r2SCAN ΔSCF on r2SCAN+rVV10 geometries predicts that a surface Hf atom (bonded to 6 O, and to O of the adsorbate; 3.2 Å below the adsorbate-free surface's top heavy atom; one of 3 alike) beside intact adsorbed Hf(OMe)4 on HfO2 (amorphous, 6.7 surface OH per nm²) (adsorbed at an areal density of 0.84/nm²) (remark: its lab check passed, but had no case like this; one small patch, and a learned potential made the glass; less sure for a transition metal in a compound) has a ΔE_B(Hf 4f7/2) relative to the substrate line of 0.22 eV, an initial-state component of the Hf 4f7/2 binding energy shift with respect to the substrate line of 0.17 eV and a final-state term of ΔE_B(Hf 4f7/2) relative to the substrate peak of 0.05 eV.